Simulation summary

compound & symmetry & system & theory & result \\
\hline
In5GaAsPSb4 & Cm & +0.5% uniaxial strain along [100] & LDA & energy difference ΔE with respect to the unstrained lattice 0.120 meV per atom; axial stress under uniaxial loading (tensile positive) 0.257 GPa \\
RbNaMgO2 & C2/c & +3% biaxial strain in the (001) plane, other dimensions held & PBEsol & energy difference ΔE with respect to the unstrained lattice 9.712 meV per atom; avg. in-plane stress (+ = tension) 3.006 GPa \\
Mg2Al2Te4Se & P-3m1 & -0.5% uniaxial strain along [1-100] & r2SCAN+rVV10 & energy difference ΔE with respect to the unstrained lattice 0.146 meV per atom; axial stress under uniaxial loading (tensile positive) -0.327 GPa \\
ordered Si0.5Ge0.5 & P4322 & +2.4% uniaxial strain along [001] & PBEsol & energy difference ΔE with respect to the unstrained lattice 4.169 meV per atom; axial stress under uniaxial loading (tensile positive) 2.668 GPa \\
AlBAs2 & P-4m2 & -1.6% uniaxial strain along [001] & MS2 & energy difference ΔE with respect to the unstrained lattice 2.366 meV per atom; axial stress under uniaxial loading (tensile positive) -2.588 GPa \\
Ga5PAsSb3 & R3m & +1.6% biaxial strain in the (10-10) plane & BEEF-vdW & energy difference ΔE with respect to the unstrained lattice 3.926 meV per atom; avg. in-plane stress (+ = tension) 1.488 GPa \\
LaLuNb2O8 & Cm & +2% biaxial strain in the (001) plane, other dimensions held & PET-MAD-S 1.6 (machine-learned potential) & energy difference ΔE with respect to the unstrained lattice 9.787 meV per atom; avg. in-plane stress (+ = tension) 5.522 GPa \\
Hg2ZnSeTe2 & Imm2 & -2.4% uniaxial strain along [100] & Stillinger-Weber (force field) & energy difference ΔE with respect to the unstrained lattice 1.536 meV per atom; axial stress under uniaxial loading (tensile positive) -0.660 GPa \\